CsTl2V3F12 (R-3m) by r²SCAN+U => magnitude of m_s(V) with SOC 1.52 μ_B, net μ_spin (SOC) 6.00 μB per formula unit
CuFeBr2Cl2 (C2) by r²SCAN+U+rVV10 => n-type DOS effective mass 4.8 mₑ, N_c at room temperature 2.7e+20 cm⁻³, energy separation to the next conduction band of the same spin 0.14 eV, effective mass of holes 9.8 mₑ, m_h* (DOS) 12 mₑ, N_V (300 K) 1e+21 cm⁻³
PaPu4O10 (I4/m) by r²SCAN+U => magnitude of m_s(Pu) with SOC 3.69 μ_B, net μ_spin (SOC) 16.39 μB per formula unit
LaGdAu2Ge2 (P3m1) by DFT (r2SCAN) => magnitude of m_s(Gd) with SOC 7.04 μ_B
Ca7TaSi2N9 (P2_1/m) by DFT (r2SCAN) => cohesive energy per atom with spin-orbit coupling (SOC) 5.34 eV/atom
CrMn5Co2 (I4/mmm) by DFT (r2SCAN) => J_s 1.05 T, spin polarization at E_F 5 %
LaMgRh (Pnma) by DFT (r2SCAN) => Bader partial charge averaged over La sites 1.23 e, Bader partial charge averaged over Mg sites 1.35 e, Bader partial charge averaged over Rh sites -2.58 e
Ca2Cu4Zn3Al (P-4m2) by DFT (r2SCAN) => CIELAB lightness L* 93, a* -2, b* coordinate in CIELAB colour space 7, C*_ab 7
ZrTiCSe (P-3m1) by DFT (r2SCAN) => volume per atom 15.0 Å³/atom
KIrF6 (R-3) by DFT (r2SCAN) => 3p-projected electron count per K site in the occupied bands 6.0, occupied K 3p band center relative to the valence band maximum -11.36 eV, 5d-projected electron count per Ir site in the occupied bands 6.0, occupied Ir 5d band center relative to the valence band maximum -4.80 eV, 2p-projected electron count per F site in the occupied bands 5.5, occupied F 2p band center relative to the valence band maximum -4.23 eV
TlPb2InCl8 (P2/m) by r²SCAN+rVV10 shifted to the HSE06 gap => static index of refraction (electronic only) 1.96, ε_∞ 3.85, n at 589 nm 2.03, optical birefringence (λ → ∞) 0.053, birefringence (λ = 589 nm) 0.056, Abbe number 20
RbCuCrTe2Se (P2_1/m) by r²SCAN+rVV10 => copper site moment -0.08 μ_B, chromium site moment 2.93 μ_B, selenium site moment -0.08 μ_B
CuSbO3F (P-1) by DFT (r2SCAN) => volume per atom 12.1 Å³/atom
Co3MnO8 (R-3m) by hybrid DFT (HSE06) => computed minimum direct band gap 2.43 eV
YCo2Ga (R-3m) by DFT (r2SCAN) => density of states at the Fermi level 0.50 per eV per atom
Ca5As3 (P6_3/mcm) by hybrid DFT (HSE06) => computed band gap 0.00 eV